Simulation summary

monoclinic Nb₂PtSi₂ (C2/m, monoclinic) was studied in DFT-r2SCAN, where its lattice parameter a equals 10.17 Å, its lattice parameter b equals 3.746 Å and its c-axis lattice parameter equals 9.328 Å.